We ran PBEsol on Ag3BiO4 (Aem2) (remark: doubtful) and found that its formation energy is -0.38 eV per atom.
We ran DD-r2SCANH on HgCN2 (P21/c) (-0.5% biaxial strain in the (001) plane) and found that its calculated band gap is 3.62 eV.